crystal & symmetry & system & functional & remark & result \\
\hline
GaAl$_4$N$_5$ & Immm, No. 71 & - & r²SCAN+rVV10 & - & reciprocal of the direction-averaged inverse hole effective mass 0.666 m0 \\
dinickel boride & I4/mcm, No. 140 & $\mathrm{Ge_{Ni}}$, 1 of 16 replaced & r²SCAN+rVV10 & - & DOS within ~0.4 eV of E$_F$ 0.500 states/eV per atom \\
RuRh7 & Fm-3m & neutral O interstitial, 32-atom cell & PBEsol & - & DOS within ~0.4 eV of E$_F$ 1.238 states/eV per atom \\
Mo$_3$PtSe$_2$S$_2$Te$_4$ & Cm, No. 8 & - & PET-MAD-S 1.6 (machine-learned potential) & - & formation energy -0.53 eV atom⁻¹ \\
Cu$_2$SiSSe$_2$(100) slab & Cmc2$_1$, No. 36 & 5.7-Å-thick slab & HSE06 & - & computed bandgap energy 2.43 eV \\
ScCu$_3$Ga$_2$(10$\bar{1}$0) slab & P6$_3$/mmc, No. 194 & 10.7-Å-thick slab & LDA & doubtful: it includes the strain energy of another functional's geometry & surface energy 1.75 J m⁻² \\
MgLaCuGa$_2$(100) slab & I$\bar{4}$m2, No. 119 & 8.5-Å-thick slab & SG4 & - & work function Φ 3.07 eV \\
VRh5 & Cmmm & - & r²SCAN+SOC & doubtful: it includes the strain energy of another functional's geometry & formation energy -0.29 eV atom⁻¹ \\